rev-vdW-DF2 gives the reaction Rh(MeCp)(chd)* → Rh(cyclo[CH2CHCHCHCHCH])(MeCp)* + H* on Rh(211) precovered with 7.3 CO per nm² (1.78 nm² cell, chd: 1,3-cyclohexadiene) (remark: this method missed its lab check on clean surfaces' barriers; the barrier may be too low, as DFT didn't follow the whole path; the clean surface's value is doubtful) a transition-state destabilization relative to the clean surface, both energies referenced to the gas (positive = less stable) of 1.34 eV.
HSE06 on r²SCAN geometries gives an O atom (bonded to 4 Zn; 3.08 Å from the defect) at interstitial H (charge -1; as H on metal; nearest metals Zn at 1.7 Å, Zn at 1.8 Å, Zn at 2.9 Å, Zn at 3.0 Å and Ga at 3.1 Å) in amorphous gallium-zinc oxide (1:5 Ga:Zn) (remark: such values missed their lab check; a learned potential made the glass; usually not the lowest form at this charge) a C_Q(¹⁷O) of 2.64 MHz.
HSE06 ΔSCF on r²SCAN+rVV10 geometries gives a surface Hf atom (bonded to 7 O, and to Cl of the adsorbate; 3.3 Å below the adsorbate-free surface's top heavy atom) beside intact adsorbed SiMe2Cl2 on amorphous HfO2 with 6.7 OH groups/nm² (0.84 nm⁻² coverage) (remark: its lab check passed, but had no case like this; one small patch, and a learned potential made the glass; its calibration, in a metal, may not carry over; at best metastable, as a reacted form is lower; a bond of the surface opens; less sure for a transition metal in a compound) a Hf 4f7/2 binding energy (referenced to the vacuum level of the adsorbate-free surface, calibrated to one measured line) of 20.94 eV.
HSE06 predicts that an O vacancy near the Al2O3/In-terminated InP(001) interface (1.1 Å into the amorphous Al2O3 from interface 1, the upper cation-terminated (001) face of InP against Al2O3, at a site bonded to 2 Al + 1 In) (remark: one site in one model; a lower structure may be missing; this method missed its lab check) has a thermodynamic charge transition level ε(+2/+1) referenced to the InP valence band maximum of 0.97 eV, a distance below the InP CBM of the Fermi level at which charge states +2 and +1 have equal formation energy of 0.35 eV, an ε(+2/+1) − E_VBM, a-Al2O3 of 2.63 eV and a (+2/+1) charge transition level below the CBM of amorphous Al2O3 of 2.81 eV.